1. TiWO5 (Amm2), -4.5% biaxial strain in the (100) plane, other dimensions held: GGA-PBE density of electronic states g(E) within roughly 0.2 eV on either side of the Fermi level 0.101 states/eV per atom, ΔE vs. the undeformed cell 94.58 meV/atom, mean biaxial stress (tension positive) -28.15 GPa
2. BaRh2P2 (I4/mmm): LDA density of electronic states g(E) within roughly 0.2 eV on either side of the Fermi level 0.688 states/eV per atom
3. Ni2GeSi (Pmm2): GGA-PBE density of electronic states g(E) within roughly 0.2 eV on either side of the Fermi level 0.476 states/eV per atom, average electron speed at the Fermi level 5.227 10⁵ m/s
4. barium niobium tin oxide Ba2NbSnO6 (#123): LAK (remark: doubtful) density of electronic states g(E) within roughly 0.2 eV on either side of the Fermi level 0.238 states/eV per atom